When S adsorbed on free-standing monolayer 1T-HfS2 is calculated with dielectric-dependent range-separated hybrid r²SCAN (remark: one charge is never the lowest in HSE06 (negative U); such values missed their lab check), the transition level ε(+2/+1) measured from the VBM is 0.64 eV, the transition level ε(+2/+1) measured down from the CBM is 2.42 eV, the position of the +2/+1 defect transition level relative to E_vac is -6.86 eV, the transition level ε(+1/0) measured from the VBM is 0.53 eV, the transition level ε(+1/0) measured down from the CBM is 2.53 eV and the position of the +1/0 defect transition level relative to E_vac is -6.97 eV.